DFT results

Calculations on C₁₄H₂₆Mo₂N₃NaO₁₇ (P1, No. 1) with r²SCAN+U+rVV10 yield a K_0 of 20 GPa.

With DFT (r2SCAN), we obtain for SrGaSi (P-6m2) a K_0 of 59 GPa.

With DFT (r2SCAN), we obtain for Hf3 Rh5 (Pbam, No. 55) a K_0 of 209 GPa.

Calculations on Ca2 Mg1 Ni2 (Immm, No. 71) with DFT (r2SCAN) yield a K_0 of 51 GPa.

Calculations on Cu3 Sr1 (R3̄m, No. 166) with DFT (r2SCAN) yield a K_0 of 62 GPa.

With DFT (r2SCAN), we obtain for As2 Ge2 Ti5 (Cmce, No. 64) a K_0 of 138 GPa.

With DFT (r2SCAN), we obtain for Fe1 Mg1 Sn2 (Cmcm, No. 63) a K_0 of 63 GPa.

With r²SCAN+rVV10, we obtain for Ba1 Cr2 Se4 (Pmmn, No. 59) a K_0 of 53 GPa.

With DFT (r2SCAN), we obtain for gamma-anhydrous calcium sulfate (P6₄22, No. 181) a K_0 of 66 GPa. Measurements on CaSO4 (anhydrite, Cmcm) find a bulk modulus of 56.1 GPa (adiabatic).

With DFT (r2SCAN), we obtain for Al3 Mn2 (P1̄, No. 2) a K_0 of 96 GPa.

Calculations on ordered Hf₀.₇₅Ti₀.₂₅Sb₀.₅As₀.₅ (P3m1, No. 156) with DFT (r2SCAN) yield a K_0 of 118 GPa.

Calculations on Cd1 Cs1 Pr1 Te3 (Cmcm, No. 63) with r²SCAN+rVV10 yield a K_0 of 20 GPa.

With r²SCAN+rVV10, we obtain for Ni1 Te1 V1 (P3̄m1, No. 164) a K_0 of 49 GPa.

With DFT (r2SCAN), we obtain for Co1 Pt2 Sn4 (R3̄m, No. 166) a K_0 of 107 GPa.

Calculations on In4 La5 Zn1 (P4/mmm, No. 123) with DFT (r2SCAN) yield a K_0 of 49 GPa.

Calculations on Sc1 Y5 (P6̄2m, No. 189) with DFT (r2SCAN) yield a K_0 of 44 GPa.

Calculations on calcite CaCO3 (R-3c) with DFT (r2SCAN) yield a K_0 of 83 GPa. In experiments on it, the bulk modulus is 76.8 GPa (calcite, isotropic polycrystal average).

Calculations on Fe2Pd4Au3 (C2/m) with DFT (r2SCAN) yield a K_0 of 169 GPa.

With DFT (r2SCAN), we obtain for In1 Ir2 Sn3 Sr2 (Cm, No. 8) a K_0 of 68 GPa.

With r²SCAN+rVV10, we obtain for C₁₄H₂₄AuKN₂O₆S₂ (P1̄, No. 2) a K_0 of 12 GPa.

With DFT (r2SCAN), we obtain for Cu2 Hg1 S3 Se1 Sn1 (Cm, No. 8) a K_0 of 68 GPa.

Calculations on C16H20N2 (P21/c) with r²SCAN+rVV10 yield a K_0 of 12 GPa.

Calculations on Nb3 S8 W1 (R3m, No. 160) with r²SCAN+rVV10 yield a K_0 of 55 GPa.

With DFT (r2SCAN), we obtain for Ti2NbRh3 (P4/mmm) a K_0 of 215 GPa.

Calculations on Cr1 Mo1 V1 W1 (F4̄3m, No. 216) with DFT (r2SCAN) yield a K_0 of 186 GPa.

Calculations on Pd7 Sn1 (Fm3̄m, No. 225) with DFT (r2SCAN) yield a K_0 of 176 GPa.

With r²SCAN+rVV10, we obtain for S1 Se1 Zr1 (P3m1, No. 156) a K_0 of 36 GPa.

With DFT (r2SCAN), we obtain for Al16 Ca6 Ir7 (Fm3̄m, No. 225) a K_0 of 124 GPa.

Calculations on Al1 Cr4 S8 Zn1 (F4̄3m, No. 216) with DFT (r2SCAN) yield a K_0 of 90 GPa.

With r²SCAN+U, we obtain for Fe1 K2 O7 P2 (P4̄2₁m, No. 113) a K_0 of 51 GPa.

With DFT (r2SCAN), we obtain for Fe1 Mo2 Pt1 (P4/mmm, No. 123) a K_0 of 240 GPa.

With DFT (r2SCAN), we obtain for Ca14 Si19 (R3̄c, No. 167) a K_0 of 61 GPa.